We ran PBE0 on NaICl2 (No. 15) and found that its calculated smallest direct gap is 3.550 eV.